{"formula": "Cd₂CuS₄Sb₂Se₂Tl", "sg": "I4̄2m, #121", "xc": "DFT (r2SCAN)", "density [g/cm3]": 5.38, "decomposition energy ΔEd (compound minus competing phases) [meV atom⁻¹]": 21, "cohesive energy [eV/atom]": 3.00}
{"formula": "TiMoB4", "sg": "Immm", "xc": "DFT (r2SCAN)", "density [g/cm3]": 6.04, "decomposition energy ΔEd (compound minus competing phases) [meV atom⁻¹]": 42, "cohesive energy [eV/atom]": 6.59, "DOS at the Fermi level [per eV per atom]": 0.30}
{"formula": "Nb₃O₆Sc", "sg": "R32, #155", "xc": "DFT (r2SCAN)", "density [g/cm3]": 5.80, "decomposition energy ΔEd (compound minus competing phases) [meV atom⁻¹]": 20, "cohesive energy [eV/atom]": 6.96}
{"formula": "BLiTe₂", "sg": "I4̄2d, #122", "xc": "r²SCAN+rVV10", "density [g/cm3]": 4.89, "decomposition energy ΔEd (compound minus competing phases) [meV atom⁻¹]": 176, "cohesive energy [eV/atom]": 3.50}
{"formula": "Co₈Mn₃ScSi₄", "sg": "Pm3̄m, #221", "xc": "DFT (r2SCAN)", "density [g/cm3]": 7.32, "decomposition energy ΔEd (compound minus competing phases) [meV atom⁻¹]": 24, "cohesive energy [eV/atom]": 4.88, "DOS at the Fermi level [per eV per atom]": 0.24}
{"formula": "BaC₄La", "sg": "I4₁/amd, #141", "xc": "DFT (r2SCAN)", "density [g/cm3]": 4.57, "decomposition energy ΔEd (compound minus competing phases) [meV atom⁻¹]": 83, "cohesive energy [eV/atom]": 6.22, "DOS at the Fermi level [per eV per atom]": 0.19}
{"formula": "ZrAuTl", "sg": "F-43m", "xc": "DFT (r2SCAN)", "density [g/cm3]": 11.83, "decomposition energy ΔEd (compound minus competing phases) [meV atom⁻¹]": 42, "cohesive energy [eV/atom]": 4.09}
{"formula": "Pm₃S₄", "sg": "I4̄3d, #220", "case": "ISPIN = 1", "xc": "r²SCAN+rVV10", "density [g/cm3]": 6.12, "DOS at the Fermi level [per eV per atom]": 0.644}
{"formula": "H₄Mg₃O", "sg": "R3̄m, #166", "xc": "r²SCAN+rVV10", "density [g/cm3]": 1.79, "decomposition energy ΔEd (compound minus competing phases) [meV atom⁻¹]": 69, "cohesive energy [eV/atom]": 3.10}
{"formula": "Ir3Te4", "sg": "R-3m", "xc": "rev-vdW-DF2", "density [g/cm3]": 11.00, "decomposition energy ΔEd (compound minus competing phases) [meV atom⁻¹]": 191, "DOS at the Fermi level [per eV per atom]": 0.97}
{"formula": "ordered Ta₀.₅Nb₀.₅N", "sg": "P3̄m1, #164", "xc": "DFT (r2SCAN)", "density [g/cm3]": 11.69, "cohesive energy [eV/atom]": 7.31, "DOS at the Fermi level [per eV per atom]": 0.103}
{"formula": "InS₂Ta", "sg": "P6₃/mmc, #194", "xc": "rev-vdW-DF2", "density [g/cm3]": 7.42, "decomposition energy ΔEd (compound minus competing phases) [meV atom⁻¹]": 20, "DOS at the Fermi level [per eV per atom]": 0.38}
{"formula": "CaO₅Ti₂", "sg": "Cmcm, #63", "xc": "DFT (r2SCAN)", "density [g/cm3]": 3.83, "decomposition energy ΔEd (compound minus competing phases) [meV atom⁻¹]": 29, "cohesive energy [eV/atom]": 6.59}
{"formula": "zinc-blende CdSe", "sg": "F-43m", "xc": "DFT (r2SCAN)", "density [g/cm3]": 5.51, "decomposition energy ΔEd (compound minus competing phases) [meV atom⁻¹]": -415, "cohesive energy [eV/atom]": 2.56, "experiment": "density 5.74 g/cm³ (zincblende, 300 K); CdSe (P63mc): cohesive energy 2.46 eV per atom (Born-Haber cycle)"}
{"formula": "CsPt2S3", "sg": "R-3m", "xc": "optB86b-vdW", "density [g/cm3]": 6.74, "decomposition energy ΔEd (compound minus competing phases) [meV atom⁻¹]": -40}
{"formula": "Al₄Pd", "sg": "Ccce, #68", "xc": "DFT (r2SCAN)", "density [g/cm3]": 4.11, "decomposition energy ΔEd (compound minus competing phases) [meV atom⁻¹]": 215, "cohesive energy [eV/atom]": 3.88, "DOS at the Fermi level [per eV per atom]": 0.39}